Computed values

According to r²SCAN+SOC, the (110) facet of francium thallium rhodium fluoride Fr₂TlRhF₆ in Fm-3m, cubic (slab thickness = 6.5 Å) has a valence band maximum below the vacuum level of 4.9 eV.
At the N12 level, the (100) surface of BaCaTe4 in P4/nbm (3.4 Å film) shows a valence band maximum below the vacuum level of 4.2 eV.
At the PBEsol level, the (110) facet of cesium silver rhodium fluoride Cs₂AgRhF₆ in Fm-3m, cubic (slab thickness = 9.3 Å) shows a valence band maximum below the vacuum level of 5.0 eV.
At the r²SCAN+SOC level, the (11-20) facet of lithium barium indium chloride LiBaInCl₆ in P312, trigonal (slab thickness = 6.6 Å) shows a valence band maximum below the vacuum level of 7.7 eV.
According to TASK, the (110) facet of intermetallic Cs₄KAu₅ in P4/mmm, tetragonal (slab thickness = 8.8 Å) has a valence band maximum below the vacuum level of 3.5 eV.
At the r2SCAN level, the (11-20) facet of magnesium zinc selenide Mg₄ZnSe₅ in R3m, rhombohedral (slab thickness = 6.2 Å) shows a valence band maximum below the vacuum level of 6.1 eV.
According to mBEEF, the (11-20) facet of CdAlSbSe in R3m, rhombohedral (slab thickness = 15.2 Å) has a valence band maximum below the vacuum level of 5.6 eV.
According to r2SCAN, the (100) facet of Rb₅Cl₄I in C2/m, monoclinic (slab thickness = 6.8 Å) has a valence band maximum below the vacuum level of 5.2 eV.
According to r²SCAN+rVV10, the (010) facet of LaCrOSe₂ in C2/m, monoclinic (slab thickness = 5.8 Å) has a valence band maximum below the vacuum level of 3.5 eV.
According to r2SCAN, the (100) facet of Ag₂CdGeS₄ in I-42m, tetragonal (slab thickness = 13.9 Å) has a valence band maximum below the vacuum level of 6.3 eV.
At the LDA level, the (010) facet of Ga₃Al₂NP₄ in Cm, monoclinic (slab thickness = 3.7 Å) shows a valence band maximum below the vacuum level of 6.1 eV.
According to r2SCAN, the (001) facet of barium iridium phosphide BaIrP in Cmce, orthorhombic (slab thickness = 3.8 Å) has a valence band maximum below the vacuum level of 4.5 eV.
According to r2SCAN, the (010) facet of Cd₃Hg₂Se₂Te₃ in Cm, monoclinic (slab thickness = 4.5 Å) has a valence band maximum below the vacuum level of 5.6 eV.
At the r²SCAN+D3(BJ) level, the (100) surface of Rb2NbO3F in I4mm (10.0 Å film) shows a valence band maximum below the vacuum level of 3.7 eV.
At the r2SCAN level, the (010) facet of aluminum niobium oxide AlNbO₄ in P2₁2₁2, orthorhombic (slab thickness = 4.9 Å) shows a valence band maximum below the vacuum level of 6.8 eV.
According to HSE06, a (10-10) slab of rubidium silver rhodium chloride Rb₂AgRhCl₆ (thickness t ≈ 12 Å (ordered-cell indices), Na substitution at the outermost Rb sites) has a valence band maximum below the vacuum level of 6.7 eV.